crystal; symmetry; theory; result
tetragonal FeCu₈; I4/mmm; DFT (r2SCAN); "shortest Cu–Cu bond length 2.53 Å; nearest-neighbour Fe–Cu distance 2.54 Å"
monoclinic Rb₆Au₂OCl₂; C2/m; r2SCAN+rVV10; "nearest-neighbour Rb–O distance 2.72 Å; nearest-neighbour Rb–Cl distance 3.21 Å; nearest-neighbour Rb–Au distance 3.42 Å"
monoclinic AgSe₂Br; P2₁/c; r2SCAN+rVV10; "shortest Se–Se bond length 2.33 Å; nearest-neighbour Ag–Br distance 2.64 Å"
Zr9Mo4Pd; P63/mmc; DFT (r2SCAN); "nearest-neighbour Zr–Pd distance 2.70 Å; shortest Mo–Mo bond length 2.71 Å; nearest-neighbour Zr–Mo distance 2.89 Å"
rhombohedral CsZn₂NpCl₈; R3̄; r2SCAN+rVV10; "nearest-neighbour Zn–Cl distance 2.18 Å; nearest-neighbour Np–Cl distance 2.75 Å; nearest-neighbour Cs–Cl distance 3.69 Å"
tetragonal ordered Zr₀.₅Ti₁.₅Fe; P4/mmm; DFT (r2SCAN); "nearest-neighbour Ti–Fe distance 2.56 Å; shortest Zr–Zr bond length 3.04 Å"
orthorhombic YHfZn₄; Pmmm; DFT (r2SCAN); "shortest Zn–Zn bond length 2.41 Å; nearest-neighbour Hf–Zn distance 2.95 Å; nearest-neighbour Y–Zn distance 3.03 Å"
Fe3Pd12Ga; P4/mmm; DFT (r2SCAN); "nearest-neighbour Fe–Pd distance 2.70 Å; shortest Pd–Pd bond length 2.72 Å; nearest-neighbour Pd–Ga distance 2.74 Å"
hexagonal La₅FePb₃; P6₃/mcm; DFT (r2SCAN); "nearest-neighbour La–Fe distance 3.00 Å; nearest-neighbour La–Pb distance 3.33 Å"
cubic Y₂MnGa₆; Fm3̄m; DFT (r2SCAN); "nearest-neighbour Mn–Ga distance 2.47 Å; nearest-neighbour Y–Ga distance 3.10 Å"
trigonal CsRbPbF₆; P312; DFT (r2SCAN); "nearest-neighbour Pb–F distance 2.08 Å; nearest-neighbour Rb–F distance 2.78 Å; nearest-neighbour Cs–F distance 3.03 Å"
monoclinic Fe₃CoAs₈; P2/m; DFT (r2SCAN); "nearest-neighbour Fe–As distance 2.34 Å; nearest-neighbour Co–As distance 2.38 Å"